Simulation summary

amorphous aluminum boron silicon oxide (B/(Al+B+Si) = 0.35, Si/(Al+B+Si) = 0.08) by r²SCAN+rVV10 (remark: a learned potential made the glass) → ε_∞ 2.57, ε(0) 6.77